NbW$_{2}$Mo in No. 47
functional: PET-OMat-S (machine-learned potential)
K$_{0}$: 254 GPa

AgCuAl$_{2}$ in No. 187
functional: EAM (force field)
remark: doubtful: it relaxed to a cell whose proportions differ from the given one's by over 8%
K$_{0}$: 103 GPa

rutile SnO2 in P42/mnm
functional: r²SCAN
K$_{0}$: 215 GPa
observed: bulk modulus = 205 GPa

bcc Fe in No. 229
functional: GGA-PBEsol
K$_{0}$: 228 GPa
observed: bulk modulus = 168 GPa (293 K)

hcp Cu
functional: GFN1-xTB (tight binding)
K$_{0}$: 73 GPa
observed: Cu (Fm-3m): bulk modulus = 138 GPa (293 K, 99.9% purity)

HgTe in F-43m
functional: SevenNet-0 (machine-learned potential)
K$_{0}$: 33 GPa
observed: bulk modulus = 42.3 GPa (zincblende)

SnSiO$_{4}$ in No. 4
functional: SevenNet-l3i5+D3(BJ) (machine-learned potential)
K$_{0}$: 28 GPa

InGaN2 in P3m1
functional: PET-MAD-S 1.6 (machine-learned potential)
K$_{0}$: 159 GPa